We ran r²SCAN on a Zn atom (bonded to 5 O; 2.51 Å from the defect) at interstitial H (charge +1; as a hydroxyl; nearest metals Ga at 2.4 Å, Zn at 2.5 Å, Zn at 2.7 Å, Zn at 2.8 Å and Ga at 3.0 Å) in amorphous InGaZnO4 (a-InGaZnO4) (remark: not checked against measurements; a learned potential made the glass; without the cell's charged background, about 0.2 eV higher per unit of positive charge; with the core hole its sign may differ) and found that its Zn 1s binding energy shift without final-state effects, relative to the Zn average in the defect-free film is -0.01 eV and its Zn 1s BE shift (initial state only, same atom, defective minus pristine) is 0.13 eV.